Compound; Space group; Case; Functional; Remark; Result
Bi_4 cluster on hydroxylated α-Al2O3(0001) with 15.3 bridging OH groups per nm²; -; unreacted adsorbed state; HSE06+D3(BJ)//r2SCAN+rVV10; "the same calculation in r2SCAN+rVV10 missed its lab check; the flat form isn't level"; energy of the non-flat (heaped or upright) geometry referenced to the flat-lying geometry -1.55 eV
rutile (O2Ti); -; Ta-on-Ti substitution (Ta(Ti)), charge 0, spin 1/2, about C2v symmetry, nucleus: Ti with 6 O at 1.92 to 2.00 Å, 3.56 Å from the atom with the most spin, mean of 2 alike; r2SCAN on HSE06 geometries; the defect's images may have set the spin's place; atomic spin population (Voronoi partitioning) 0.024 electrons
β-Ga2O3; C2/m; Ti on Ga's site next to a vacancy of O, on the Ga site with 6 O neighbours at a mean 2.00 Å and the O site with 3 Ga neighbours at a mean 1.87 Å, net spin 0 μB at charge +1 and 1 μB at charge 0; HSE; "the pair isn't bound at some charges; such barriers missed their lab check, and real ones can be far lower"; "classical electron-capture energy barrier from the crossing of the configuration-coordinate curves, initial charge +1 0.01 eV; activation barrier for capture of an electron at charge +1, Marcus model 0.01 eV"
hydroxylated monoclinic HfO2(-111) surface (2.3 terminal OH/nm², 2.3 bridging OH/nm²); -; "O atom (in C5O5W; bonded to C; O-C 1.14 Å; one of 2 alike) of the adsorbed product of the step W(CO)6 → W(CO)5* + CO, adsorbate coverage of 0.76 per nm²"; r2SCAN ΔSCF on r2SCAN+rVV10 geometries; "its lab check passed, but had no case like this; the product may have lower forms"; "O 1s core ionization energy (relative to the vacuum level of the surface with no adsorbate, calibrated using one experimental peak) 538.53 eV; O 1s chemical shift referenced to the substrate's own O 1s line 3.33 eV; O 1s XPS shift due to initial-state effects, measured from the substrate's own peak 2.73 eV; final-state component of the O 1s CLS (referenced to the substrate line) 0.60 eV"
CdI2-type HfS2; -; Pt in an interstitial position (Pt(i)); HSE; "a lower state may be missing; a further charge may be stable; a charge may not be stable; this method missed its lab check"; maximum stable charge state, q_max 4 e
gas-phase ligand exchange WH2Cp2 + SiH2I2 → WHCp2I + SiH3I; -; -; transition-state theory with Eckart tunneling on PW6B95-D3(BJ)//ωB97X-D3(BJ); "not checked against measurements; part of the path wasn't followed, so the barrier may be higher"; "common logarithm of the high-pressure limiting rate coefficient in cm³ molecule⁻¹ s⁻¹ at 100 °C -27.7; common logarithm of the high-pressure limiting rate coefficient in cm³ molecule⁻¹ s⁻¹ at 200 °C -25.1; common logarithm of the high-pressure limiting rate coefficient in cm³ molecule⁻¹ s⁻¹ at 300 °C -23.3; common logarithm of the high-pressure limiting rate coefficient in cm³ molecule⁻¹ s⁻¹ at 400 °C -22.1"
initially bare GaAs(110), after adsorbing 1.5 Br per nm²; -; reaction 1/2 Br2(g) → Br(surface), 1.35 nm² cell; RPBE//r2SCAN+rVV10; r2SCAN+rVV10 missed its lab check on metals; coverage-averaged reaction energy, 0 → this coverage -1.00 eV
BN; F-43m; Si on N's site, charge +2, 3 unpaired electrons; HSE06 (partly with r2SCAN force constants) + T-matrix; "not checked against measurements; the defect's scattering is probably a little low; a charged defect's resonance can depend on the cell's size; leaves out scattering by the defect's spin or reorientation; from a small supercell, whose images affect the defect strongly"; lowest resonant phonon-scattering frequency, sharp or broad, from the scattering phase shifts 9.8 THz